DFT results

In3Se4 (R-3m), -1.2% uniaxial strain along [1-100]; rVV10; D(E) averaged from about 0.2 eV below to about 0.2 eV above EF: 0.188 states/eV per atom; E(ε) − E(0): 0.778 meV per atom; longitudinal stress in uniaxial tension (+) or compression (−): -0.796 GPa